First-principles data

Within r²SCAN+rVV10, tetragonal CaLa2Te4 (space group I-42d, No. 122) is found to have a size of the La NMR quadrupolar coupling CQ of 26.7 MHz, a position of the highest-frequency peak in the lanthanum NQR spectrum of 5.71 MHz, a Vzz(Te) of -4.91 ×10²¹ V/m² and a η of the EFG at Te of 0.19.
BaCa2LaTe4 (space group P2/m) was studied in r²SCAN+rVV10, where its size of the La NMR quadrupolar coupling CQ equals 6.33 MHz and its position of the highest-frequency peak in the lanthanum NQR spectrum equals 1.35 MHz.
monoclinic Mg6Ga2Al (space group C2/m, No. 12) was studied in r²SCAN, where its size of the Al NMR quadrupolar coupling CQ equals 5.64 MHz and its position of the highest-frequency peak in the aluminum NQR spectrum equals 1.67 MHz.
Within r²SCAN, monoclinic Ta4Nb2C5 (space group C2/m, No. 12) is found to have a size of the Nb NMR quadrupolar coupling CQ of 32.8 MHz and a position of the highest-frequency peak in the niobium NQR spectrum of 5.36 MHz.
tetragonal LaBi2Cu2O4Te2 (space group I4/mmm, No. 139) was studied in r²SCAN+rVV10, where its size of the Bi NMR quadrupolar coupling CQ equals 219 MHz, its position of the highest-frequency peak in the bismuth NQR spectrum equals 36.5 MHz, its Vzz(Cu) equals 0.80 ×10²¹ V/m², its η of the EFG at Cu equals 0.00, its size of the Cu NMR quadrupolar coupling CQ equals 4.23 MHz and its position of the highest-frequency peak in the copper NQR spectrum equals 2.12 MHz.
Within r²SCAN, hexagonal Ta2PdAl3 (space group P63/mmc, No. 194) is found to have a size of the Pd NMR quadrupolar coupling CQ of 95.0 MHz, a position of the highest-frequency peak in the palladium NQR spectrum of 28.5 MHz, a Vzz(Al) of -0.87 ×10²¹ V/m², a η of the EFG at Al of 0.54, a size of the Al NMR quadrupolar coupling CQ of 3.07 MHz and a position of the highest-frequency peak in the aluminum NQR spectrum of 0.878 MHz.
Within r²SCAN, monoclinic LaZrF7 (space group P21, No. 4) is found to have a size of the Zr NMR quadrupolar coupling CQ of 6.23 MHz and a position of the highest-frequency peak in the zirconium NQR spectrum of 1.71 MHz.
Within r²SCAN+rVV10, triclinic C15H19NO3S (space group P-1, No. 2) is found to have a size of the S NMR quadrupolar coupling CQ of 44.2 MHz and a position of the highest-frequency peak in the sulfur NQR spectrum of 23.5 MHz.